Formula	System	Functional	Remark	Vibrational frequency in the harmonic approximation [1/cm]	Harmonic frequency of the deuterated isotopologue (D replacing H) [1/cm]
(2×1)-reconstructed Si(001) with all other surface sites left bare	band of the antisymmetric Ge-Si stretch of SiH bonded to two Ge and Si (mixed with the motion of the slab's own bonds; one mode per cell) at the reacting site after the step SiH2* → SiH* + H* (bridging neighbouring atoms of two dimers in one row (Ge and Ge)), 2.4 nm² surface cell	r2SCAN+rVV10	the product may have lower forms	350	339